Simulation summary

Q: What does PBEsol give for NaCuSe (space group P63/mmc)?
A: The lowest zone-center optical phonon frequency (negative if imaginary) is 48.90 cm-1.

Q: What does PBEsol give for MgCd2Se3 (space group P3m1) (on the lattice of MgCd2S3)?
A: The average nearest-neighbor distance is 2.487 Å and the average nearest-neighbor distance at the 4-coordinate Se site is 2.501 Å.

Task: estimate the MACE-MPA-0 (machine-learned potential) result for Ni2CuIn4 (space group R-3m).
Answer: C44 30.30 GPa, polycrystalline Poisson's ratio ν (Hill average) 0.345, aggregate compressional wave velocity V_P 3.616 km/s, v_t (polycrystal) 1.758 km/s and elastic Debye temperature θ_D 218.6 K

Q: What does rev-vdW-DF2 give for ordered Si3.5Ge0.5C3 (space group R3m) (at 2 GPa) (remark: doubtful: the average over energy may be far from the value at the Fermi level itself, and can even change the other way)?
A: The DOS near E_F (about ±0.4 eV) is 0.128 states/eV per atom.